Calculated properties

crystal	space group	theory	shear modulus μ [GPa]	elastic modulus (E) [GPa]
MnTiO2(OH)2	Fdd2, No. 43	r2SCAN+U	65	163
Li22Co11O20F4	C2	r2SCAN+U	54	138
LiCu3Mn5O12	I212121	r2SCAN+U	59	157
Zr2TaTc4C3	I4/mmm, No. 139	r2SCAN	133	344
CaCdSnGeTe4	Pmmm, No. 47	r2SCAN+rVV10	28	70
Fe2TiSi	Cmcm, No. 63	r2SCAN	162	398
BiSbO2Se	I4mm	r2SCAN+rVV10	38	96
NaFeSiBO6	P21	r2SCAN	76	192
Tm2Cr2O7	Cm, No. 8	r2SCAN+U	41	112
TaWC2	R-3m, No. 166	r2SCAN	215	539
tellurium disulfide	P21212, No. 18	r2SCAN+rVV10	10	25
WOs9	P63/mmc, No. 194	r2SCAN	264	653
LiMgH3	R3c, No. 161	r2SCAN	35	83
KCuS	P63/mmc, No. 194	r2SCAN+rVV10	31	78
Na2CoAlO4	R-3m	r2SCAN	105	257
Cu3VO6	Cmc21, No. 36	r2SCAN+U	32	82
Co7Pd2S8	R3m, No. 160	r2SCAN	40	103
Ca3Nb4O12F2	R-3m, No. 166	r2SCAN	90	221
Pt2MnGa	I4/mmm	r2SCAN	58	157
Co2ZnSi	Fm-3m, No. 225	r2SCAN	100	260
Cd4Zn7CoMo12O48	P1, No. 1	r2SCAN+U	35	98
Li2Si2O5·10H2O	Aea2, No. 41	r2SCAN+rVV10	31	75
Sr3MnAsF5	P63mc, No. 186	r2SCAN+U	33	85
Ca2Si	Fm-3m	r2SCAN	27	66